First-principles data

r2SCAN+rVV10 gives SiSe3 [C2/m, #12] an E_f of -0.31 eV atom⁻¹. r²SCAN gives CuSc2O4 [P4/mmm, #123] a cell volume per atom of 11.0 Å³/atom. r²SCAN gives YFe2Co2Cu [Amm2, #38] a largest site-resolved magnetic moment of 2.88 Bohr magnetons, a net magnetization of 1.11 T, a magnitude of the spin polarisation P at the Fermi energy of 45 % and a FM stabilisation energy against the most favourable competing order of 78 meV per magnetic atom. r²SCAN gives Ba5CAs2 [I4_1/a, #88] a density ρ of 3.76 g cm⁻³, an energy relative to competing phases of 69 meV/atom, a cohesive energy per atom of 3.75 eV atom⁻¹ and a density of states at the Fermi energy of 0.28 per eV per atom. r²SCAN predicts that Ca3TiO5 [P2_1, #4] (without spin polarization) has a calculated band-gap energy of 3.35 eV. r2SCAN+U gives LuCuO3 [Pna2_1, #33] a net magnetization of 0.00 Bohr magnetons per atom. HSE gives LaCu2O4 [C2/c, #15] a calculated direct band gap of 2.13 eV, a density ρ of 6.52 g cm⁻³ and an energy relative to competing phases of 9 meV/atom. r2SCAN+U gives Zn3VO5 [C2] (remark: the magnetic order is undecided) a largest site-resolved magnetic moment of 0.81 Bohr magnetons, a net magnetization of 0.12 T and a FM stabilisation energy against the most favourable competing order of 0.0 meV per magnetic atom. r²SCAN predicts that Mn2Ir [Cmmm, #65] has a density ρ of 12.13 g cm⁻³, an energy relative to competing phases of -21 meV/atom, a cohesive energy per atom of 4.95 eV atom⁻¹ and a density of states at the Fermi energy of 0.26 per eV per atom. r2SCAN+rVV10 gives HfTa2O7 [C2/c, #15] a cell volume per atom of 12.1 Å³/atom. r2SCAN+U+rVV10 predicts that BiNi3O6 [Pnma, #62] has a density ρ of 7.65 g cm⁻³, an energy relative to competing phases of 77 meV/atom and a density of states at the Fermi energy of 0.19 per eV per atom. r²SCAN gives Ti2MnFeRu4 [P4/mmm, #123] a density ρ of 9.15 g cm⁻³, an energy relative to competing phases of 43 meV/atom, a cohesive energy per atom of 5.71 eV atom⁻¹ and a density of states at the Fermi energy of 0.50 per eV per atom. r2SCAN+rVV10 predicts that (ClO2)Sc4Ge4OF27 [P1, #1] has a net magnetization of 0.00 Bohr magnetons per atom. r²SCAN predicts that LiHoCdP2 [P2/m, #10] has an E_f of -1.04 eV atom⁻¹. r²SCAN predicts that Ba2CaRuSb3 [P-1, #2] (remark: the magnetic order is undecided) has a largest site-resolved magnetic moment of 0.05 Bohr magnetons, a net magnetization of 0.01 T and a magnitude of the spin polarisation P at the Fermi energy of 6 %. r2SCAN+rVV10 predicts that ZrOSe [P213] has a shear modulus G of 56 GPa and a Young's modulus E of 147 GPa. PET-MAD, harmonic, on a structure that the potential relaxed and DFT didn't gives ZrNiAg2 [Cmcm] a wavenumber of the lowest-lying q = 0 optical phonon computed with an ML potential (negative for an unstable mode) of 52 1/cm, a MLIP highest zone-center phonon frequency without the non-analytical correction of 255 1/cm, a minimum phonon frequency over cell-doubling q-points with a machine-learned interatomic potential (negative values denote imaginary frequencies) of 25 1/cm, an imaginary soft-mode frequency from an ML potential (most negative value, 0 if none) of 0 1/cm, a MLIP maximum phonon frequency of 264 1/cm and a ⟨ω_ph⟩ (ML potential) of 131 1/cm. r²SCAN predicts that CaMnHf2Se6 [R3, #146] has a largest site-resolved magnetic moment of 4.42 Bohr magnetons, a net magnetization of 0.00 T and a FM stabilisation energy against the most favourable competing order of -6 meV per magnetic atom. r2SCAN+U gives Ca2Cu3Mn3Ti2Tc6O24 [P1] a shear modulus G of 96 GPa and a Young's modulus E of 250 GPa. the RPA on a reaction (on r2SCAN's orbitals) gives FeCoP [Pnma] (reaction: uptake_S) an energy released on reaction with solid S (RPA) of 0.73 eV per S atom. r2SCAN+rVV10 gives Ge2SiS6 [C2/c, #15] a cell volume per atom of 24.2 Å³/atom. r2SCAN+rVV10 predicts that BiP2O6F [P2_1/c, #14] has a density ρ of 4.70 g cm⁻³, an energy relative to competing phases of 8 meV/atom and a cohesive energy per atom of 5.02 eV atom⁻¹. r²SCAN gives YHfGe2N5 [Pmc2_1, #26] a net magnetization of 0.00 Bohr magnetons per atom. r2SCAN+rVV10 predicts that Cu4AlP2 [Amm2, #38] has a cell volume per atom of 14.7 Å³/atom.